Computed values

rhombohedral barium metatitanate, Sb_Ba
functional: DD-RSH-CAM
transition level ε(+/3+) measured from the VBM: 1.65 eV
transition level ε(+/3+) measured down from the CBM: 3.54 eV

4H-SiC in P63mc, F on C's site next to a vacancy of C, on the quasi-cubic site of C and the quasi-cubic site of C, net spin 0 μB at charge +3 and 1 μB at charge +2, in a metastable form at charge +3
functional: HISS
remark: this method missed its lab check
transition level ε(2+/3+) measured from the VBM: 1.25 eV
transition level ε(2+/3+) measured down from the CBM: 2.43 eV

monoclinic zirconium(IV) oxide, Sr_Zr-Nb_Zr complex, ground-state structure at each charge state q
functional: r²SCAN
remark: the pair may not be bound; not checked against measurements
transition level ε(3−/2−) measured from the VBM: 4.10 eV
pressure derivative of the (-2/-3) level position above the valence-band maximum: 35 meV/GPa
pressure derivative of the (-2/-3) level depth below the conduction-band minimum: -34 meV/GPa

hydrogen adatom on a single layer of TiS3 in vacuum, with no substrate
functional: HSE06
remark: the same atoms are lower as another defect; a charge is only barely stable; such values missed their lab check
transition level ε(−/0) measured from the VBM: 1.00 eV
transition level ε(−/0) measured down from the CBM: 0.09 eV
ε(0/-1) − E_vac: -4.76 eV